First-principles data

Crystal	Space group	Case	Theory	Remark	Result
Hf3Si2	P4/mbm	Na atom occupying a Hf lattice site (Na_Hf) (6-fold site), 1 out of 18	r²SCAN	-	substitutional energy 3.2 eV
(101)-oriented Al3NiRu2 surface	P4/mmm	8.4 Å slab	PBEsol	-	work function Φ 4.0 eV
NiPt4RuSi4	Pm	-	r²SCAN	-	density of states within about 0.4 eV of the Fermi energy 0.402 states/eV per atom
Ga3PdPt2Mg3	P31m	neutral antisite Ga on the Pt sublattice (Ga_Pt), supercell of 27 atoms	r2SCAN+D3(BJ)-ATM	-	density of states within about 0.4 eV of the Fermi energy 0.322 states/eV per atom
(110)-oriented B2NP surface	Pmc2_1	12.5 Å slab	HSE12	doubtful: it includes the strain energy of another functional's geometry	surface formation energy 0.5 J/m2
ThCo2P2	P4/nmm	Bi substituting for P (4-fold site), 1 in 12	PBEsol	-	density of states within about 0.4 eV of the Fermi energy 0.457 states/eV per atom; spin polarization near E_F -0.01 %; net spin magnetic moment per cell 3.531 μ_B; maximum local spin moment 0.718 μ_B
tetragonal silver indium disulfide	-	Bi atom occupying a S lattice site (Bi_S), 1 out of 16	LDA	-	net spin magnetic moment per cell 0.926 μ_B; maximum local spin moment 0.494 μ_B
BeZnGe2As4	I-4	(100) surface, 13.8 Å film	r²SCAN	-	VBM depth below vacuum 5.3 eV
In2Sb2SeTe5	Cm	-	HSE06+D3(BJ)	-	density of states within about 0.4 eV of the Fermi energy 0.084 states/eV per atom
HfTi2Ru4Al	Pmmm	-	LDA	-	calculated bandgap 0.0 eV
(010)-oriented Au4GeBi2 surface	P2_1/m	9.2 Å slab	PBEsol	-	surface formation energy 0.7 J/m2
Sn2Pd4Ca3	C2/m	Si atom occupying a Sn lattice site (Si_Sn), 1 out of 8	PBEsol	-	substitutional energy 0.0 eV
Fe2PdNi2	P4/mbm	(100) surface, 6.7 Å film	r²SCAN	-	work function Φ 4.2 eV
Mg4IrPdIn2	P-6m2	-	MACE-MPA-0 (machine-learned potential)	-	polycrystalline shear modulus in the Voigt-Reuss-Hill approximation 25.56 GPa; E_Hill 68.52 GPa; stiffness matrix element C11 120.0 GPa; stiffness matrix element C12 85.41 GPa; stiffness matrix element C13 28.49 GPa; stiffness matrix element C33 126.7 GPa
LiBSe2	I-42d	-	r²SCAN	-	mean atomic volume 18 Å³ per atom
LiFePO4 (lithium ferrophosphate)	Cmcm	-	PBEsol+DMFT	-	largest screened d-shell local moment in the paramagnetic phase 3.865 μ_B; highest instantaneous on-site magnetic moment of the d electrons 3.882 μ_B